Calculations on the (110) surface of WPd2Ag (P4/mmm) (3.9 Å film) with r²SCAN+D3(BJ)-ATM yield a surface formation energy of 2.15 J/m².
Calculations on AlInCu (Ima2, orthorhombic) with vdW-DF yield a V/N of 19.0 Å^3/atom.
Calculations on TaMoTe4 (Pmn21, orthorhombic) with HSE06+D3(BJ) yield a calculated band-gap energy of 0.00 eV.
With r2SCAN, we obtain for Hg3SSe2 (Cmc21, orthorhombic) a formation energy from the elements of -0.22 eV per atom.